RPBE on PBEsol geometries run on cubic W in Im3̄m, mixed 1/2⟨111⟩ dislocation (character angle 71°) with an O interstitial, Burgers vector 1/2⟨111⟩, line along ⟨111⟩, glide plane (110), one defect per 8.2 Å of line (remark: the same calculation in r2SCAN missed its lab check) finished: E_b to the dislocation, positive if attractive = 2.67 eV
RPBE//r²SCAN+rVV10 run on S adsorbed on clean Mo(100), coverage 7.6 nm⁻², 0.79 nm² cell (remark: r2SCAN+rVV10 missed its lab check on level shifts; r2SCAN+rVV10's magnetism here may be an artefact) finished: Φ = 4.34 eV, ΔΦ relative to the unmodified surface = 0.44 eV
HSE06 ΔSCF on r²SCAN+rVV10 geometries run on α-cristobalite SiO₂(101) slab with single (Q3) silanols at a coverage of 4.9 nm⁻², O atom (in Cl3HHfInO2; bonded to H and In; accepting an H bond from O) of the adsorbed product of the step In-O-H* + HfCl4 → In-O-HfCl3* + HCl (earlier: InMe3 binds at O-H and loses Me as CH4, then H2O replaces the grafted group's Me with OH, releasing CH4 (twice)), coverage 0.61 per nm² (remark: its lab check passed, but had no case like this; the product may have lower forms) finished: O 1s binding energy (referenced to the vacuum level of the adsorbate-free surface, calibrated to one measured line) = 537.70 eV, O 1s BE shift from the substrate signal = -0.25 eV
LAK on r²SCAN geometries run on InGaZnO₄ in a low-density amorphous state at 5.24 g/cm³, Ga atom (bonded to 4 O; 2.57 Å from the defect) at interstitial H (charge -1; as a hydroxyl; nearest metals Ga at 2.6 Å, In at 2.7 Å, In at 2.7 Å, In at 2.9 Å and Zn at 3.0 Å) (remark: such values missed their lab check; a learned potential made the glass; metals trap two of the electrons, and in HSE06 such forms are almost never as stable as charge +1; includes a lasting rearrangement of the glass) finished: ⁷¹Ga QCC (C_Q) = -13.9 MHz
r²SCAN+rVV10//rev-vdW-DF2 run on Al(CH3)2 adsorbed on Al-terminated γ-TiAl(110) (remark: the same calculation in rev-vdW-DF2 missed its lab check; some starts fell apart, so it may be short-lived; the slab's lower magnetic state isn't used) finished: reaction energy of formation from solid aluminum, gaseous CH₄ and gaseous H₂ = 0.59 eV
RPBE//rev-vdW-DF2 run on surface step CH₃C(C)C(C)CH₃* + O* → CH₃C(C)C(C)CH₂* + OH* on the (0001) face of ruthenium (remark: not checked against measurements) finished: ΔE_rxn (species adsorbed separately) = 0.81 eV
r²SCAN-D4//ωB97X-D3(BJ) run on gas-phase dissociation MoCp2H2 → MoCpH2 + Cp (remark: not checked against measurements) finished: ΔE_diss(0 K) = 4.77 eV
r²SCAN+rVV10//rev-vdW-DF2 run on SiH₃SiH₂SiH₂(ads) → SiH₃SiH₂(ads) + SiH₂(ads) on Si-terminated t-WSi₂(112) (remark: the same calculation in rev-vdW-DF2 missed its lab check) finished: activation energy (E_a) relative to the adsorbed reactant state = 0.68 eV